First-principles data

r²SCAN+rVV10 gives an I41/amd In2S3(001)/R-3c LaAlO3(01-12) stack a shortest nearest-neighbor distance across the interface of 2.04 Å.
r2SCAN meta-GGA gives V3Ge deposited on Ge(100) an interfacial energy σ of 1.04 J m⁻².
r²SCAN+rVV10 with HSE06 band edges gives P63/mmc MoTe2(0001) deposited on P63/m Ba4Ta2O9(0001) a valence-band offset (film minus the substrate) of -0.138 eV and a conduction-band offset (film minus the substrate) of -4.53 eV.
r2SCAN meta-GGA predicts that α-PbBiVO5 has a volume per atom of 16 Å3/atom.
r2SCAN meta-GGA gives the interface between Co3Cr and a-HfO2 (remark: a learned potential made the glass) a vacuum WF of the gate electrode with the dielectric removed of 4.25 eV and an unrelaxed work of separation of 2.23 J m⁻².
r²SCAN+rVV10 predicts that a Pnnm Bi2O2S(110)/Pbca ZnSb(001) stack has a work of separation per unit area of 0.468 J m⁻², a shortest nearest-neighbor distance across the interface of 1.97 Å and an interfacial dipole of -1.37 eV.
HSE06 with r²SCAN's spin-orbit shift predicts that the YOI/WTe2 vdW heterojunction has a calculated bandgap of the bottom layer of 1.14 eV and a calculated bandgap of the top layer of 4.44 eV.
r²SCAN+rVV10 gives a P63/mmc Zn(0001)/C2/m Ni3Sn4(100) stack, lattice match 2 a shortest nearest-neighbor distance across the interface of 2.33 Å.
HSE06 + SOC predicts that the In0.125Al0.8125Ga0.0625As0.4375P0.5625–In0.25Al0.75As0.5P0.5 heterointerface, pseudomorphic on AlAs0.5P0.5(001) has a conduction-band offset (second layer minus the first layer) of 0.0137 eV, a valence-band offset (first layer minus the second layer) of -0.117 eV, a calculated bandgap of the first layer of 2.02 eV and a calculated bandgap of the second layer of 1.91 eV.
r²SCAN+rVV10 with HSE06 band edges gives Pnma Ba3GeO(010) deposited on Fm-3m NaCl(100) a valence-band offset (film minus the substrate) of 5.28 eV and a conduction-band offset (film minus the substrate) of -0.826 eV.
r²SCAN+rVV10 predicts that a Cmc21 WP2(010)/P42/mnm MgH2(100) stack, lattice match 2 has a shortest nearest-neighbor distance across the interface of 1.46 Å and an interfacial dipole of 1.80 eV.
r²SCAN+rVV10 with HSE06 band edges predicts that single-layer WS2/HfN(100) (remark: this method failed a lab check: a barrier's change between two contacts, against spectra) has an electron Schottky barrier of 0.259 eV and a hole Schottky barrier of 1.81 eV.
r²SCAN+rVV10 predicts that an I4/mcm CuAl2(101)/P42/mnm V8N(210) stack has a work of separation per unit area of 3.99 J m⁻², a shortest nearest-neighbor distance across the interface of 2.45 Å and a ΔΦ (film relative to the substrate) of 0.496 eV.
r²SCAN+rVV10 gives P6422 TaSi2(10-10) on P21/m V2O5(001) a shortest nearest-neighbor distance across the interface of 1.66 Å and an interfacial dipole of -3.45 eV.
r²SCAN+rVV10 with HSE06 band edges gives Fm-3m NaCl(100) deposited on P4/nmm PbClF(001), lattice match 2 a valence-band offset (film minus the substrate) of 0.591 eV and a conduction-band offset (film minus the substrate) of 2.99 eV.
r²SCAN+rVV10 with HSE06 band edges predicts that Pb(001) on HfO2(001) (baddeleyite structure) has an electron Schottky barrier of 1.47 eV.
r²SCAN+rVV10 gives an I4/mcm Mo2B(101)/Im-3m W(100) stack, lattice match 4 a work of separation per unit area of 5.87 J m⁻², a shortest nearest-neighbor distance across the interface of 2.27 Å and a ΔΦ (film relative to the substrate) of -0.389 eV.
r²SCAN+rVV10 predicts that a P63/mcm Hf5Ge3(10-10)/Im-3 IrP3(110) stack has a shortest nearest-neighbor distance across the interface of 2.50 Å and an interfacial dipole of -1.53 eV.
a dielectric-dependent hybrid + SOC gives the LaLuO3–SrSnO3 heterointerface, pseudomorphic on BaSn0.75Ti0.25O3(001) (remark: this method failed a lab check: barrier for electrons) a conduction-band offset (second layer minus the first layer) of -3.48 eV.
r²SCAN+rVV10 with HSE06 band edges gives R-3m RbNdO2(10-14) deposited on Pm-3m LaAlO3(110), lattice match 3 (remark: 4f levels left out) a valence-band offset (film minus the substrate) of 0.710 eV and a conduction-band offset (film minus the substrate) of 0.630 eV.
r²SCAN+rVV10 gives a Fm-3m ThN(100)/P-4m2 Ga2AsP(001) [zincblende (100)] stack a shortest nearest-neighbor distance across the interface of 2.88 Å and an interfacial dipole of -1.30 eV.
r²SCAN+rVV10 with HSE06 band edges predicts that a film of I4/mcm Ta2Ni(110) on Pnnm FeAs2(101) (remark: this method failed a lab check: a barrier's change between two metals on one substrate) has an electron Schottky barrier of 0.720 eV and a hole Schottky barrier of 0.604 eV.
r²SCAN+rVV10 with HSE06 band edges predicts that Pbca HfO2(011) deposited on P-3m1 Cs2PtC2(10-10) has a valence-band offset (film minus the substrate) of -3.40 eV and a conduction-band offset (film minus the substrate) of 1.10 eV.
r²SCAN+rVV10 gives P63/mmc Al5C3N(0001) on P63/mmc MoS2(0001) a work of separation per unit area of 0.772 J m⁻², a shortest nearest-neighbor distance across the interface of 2.60 Å and an interfacial dipole of -1.01 eV.